DFT results

LuSc3S4 in Pm-3m by PBEsol (remark: doubtful: it includes the strain energy of another functional's geometry) -> mixing energy relative to ScS and LuS in the Fm3̄m structure 5.658 meV/atom